Within r2SCAN meta-GGA, an O atom (bonded to 2 In and 1 Zn; 3.89 Å from the defect) at interstitial H (charge +1; as a hydroxyl; nearest metals Zn at 2.2 Å, Zn at 2.4 Å, In at 2.5 Å, Ga at 2.7 Å and Ga at 2.8 Å) in amorphous InGaZnO4 (remark: such values missed their lab check; a learned potential made the glass) is found to have a quadrupole coupling C_Q of ¹⁷O of 5.55 MHz and a field-gradient asymmetry η of 0.67.